| Formula | Space group | System | lab value | Theory | Remark | Result |
|---|---|---|---|---|---|---|
| B19 MoRh | Pmma | - | - | SCAN | - | density of states within about 0.2 eV of the Fermi level 0.747 states/eV per atom; mean Fermi velocity 5.315 10⁵ m/s |
| scheelite-type BaWO4 | I41/a | -2.25% biaxial strain in the (001) plane, other dimensions held | - | r²SCAN | - | mean distance to the nearest neighbour 1.943 Å; shortest distance from W to its first shell of neighbours 1.789 Å; longest distance from W to its first shell of neighbours 1.789 Å |
| intermetallic AgIrPt4Al8 | P2/m | - | - | SCAN | doubtful: it includes the strain energy of another functional's geometry | formation energy -1.08 eV per atom |
| chalcopyrite AgGaS2 | I-42d | +1.6% biaxial strain in the (100) plane, other dimensions held | unstrained AgGaS2 (I-42d): band gap 2.73 eV | PBEsol | - | calculated smallest direct gap 0.853 eV |